Simulation summary

## amorphous In-Zn-O with In:Zn = 1:1, O atom (bonded to 3 In and 1 Zn; 3.34 Å from the defect) at interstitial H (charge -1; as a hydroxyl; nearest metals Zn at 2.4 Å, Zn at 2.5 Å, Zn at 2.6 Å, Zn at 2.8 Å and In at 3.3 Å)
HSE06 on r²SCAN geometries results
remark: such values missed their lab check; a learned potential made the glass; it may ionize in a larger cell; metals trap two of the electrons, and in HSE06 such forms are almost never as stable as charge +1
¹⁷O QCC (C_Q): -1.75 MHz

## amorphous Ga-Zn oxide (Ga:Zn = 1:2), O atom (neighbours Zn at 1.93 Å (which has 4 O), Zn at 1.94 Å (4 O), Zn at 1.96 Å (4 O), Zn at 2.05 Å (5 O); 2.56 Å from the defect) at an O vacancy (charge 0; the missing O was bonded to 1 Ga and 3 Zn; nearest metals Ga at 1.4 Å, Zn at 1.6 Å, Zn at 2.2 Å, Zn at 2.3 Å and Zn at 3.2 Å)
DFT (r2SCAN) results
remark: not checked against measurements; a learned potential made the glass; with the core hole its sign may differ
initial-state O 1s core-level shift (CLS) from the mean O binding energy in the defect-free film: -0.02 eV
initial-state chemical shift of the O 1s XPS binding energy from the same atom's defect-free value: 0.44 eV

## zircon-type HfSiO4, Hf-site Mn, charge +1, spin 2, about Cs symmetry, nucleus: Mn with 6 O at 1.89 to 2.10 Å, part of the defect and with the most spin
DD-PBE0 on HSE06 geometries results
remark: not checked against measurements; the ground state is unsure
⁵⁵Mn quadrupole coupling constant CQ: -28.5 MHz

## amorphous HfO2 surface with F at an areal density of 6.7 atoms/nm², C atom (bonded to 3 H and Si; one of 2 alike) of intact adsorbed SiMe2(NMe2)2, coverage 0.84 per nm²
r²SCAN+rVV10 results
remark: one small patch, and a learned potential made the glass; the surface is metastable, as it has a lower form
length of the C–H bond: 1.09 Å
length of the C–Si bond: 1.86 Å
height above the topmost non-hydrogen atom of the adsorbate-free surface: 0.2 Å

## O-doped Ir Σ5 (310)[001] symmetric tilt grain boundary (fcc), one solute atom per 0.94 nm²
RPBE results
remark: the same calculation in r2SCAN missed its lab check
E_seg at the most favorable segregation site, relative to a substitutional site in bulk Ir (negative if bound): -1.41 eV

## cubic Si (space group No. 227), Ti interstitial at the vacancy-type Frank partial, Burgers vector 1/3⟨111⟩, line along ⟨110⟩, fault plane (111), core structure: 5/7 ring, with every atom fourfold, one defect per 15.4 Å of line
DFT (r2SCAN) results
remark: this method missed its lab check; an electronic state is unsure
defect–dislocation binding energy for q = +1, positive for attraction: 0.65 eV
defect–dislocation binding energy for q = 0, positive for attraction: 1.07 eV

## HfO2/SiO2 on strained Si0.75Ge0.25(001) with the in-plane lattice constant of Si, O atom (bonded to 2 Si at 1.66 to 1.67 Å with an angle of 164°; 2.7 Å from the defect's centre; 2.8 Å into the amorphous SiO2 from the Si0.75Ge0.25/SiO2 interface at the channel's lower face) at interstitial H (charge +1; 2.8 Å into the amorphous SiO2 from the SiO2/HfO2 interface nearest the channel's lower face) in a stack
r²SCAN ΔSCF on HSE06 geometries results
remark: atoms' shifts narrowly missed their lab check; one small model of the interface; the alloy is an ordered stand-in
O 1s core-level shift relative to the mean binding energy inside the defect-free amorphous SiO2 on the channel's upper face: 0.91 eV

## InMe3 adsorbed on GaAs(100)-(2×2), ending in As dimers with one H each, coverage 0.78 per nm², intact
r²SCAN+rVV10 results
remark: at best metastable, as a reacted form is lower in r2SCAN+rVV10
adsorbate net charge from Bader analysis: -0.12 e
vacuum energy level shift on adsorption: 0.24 eV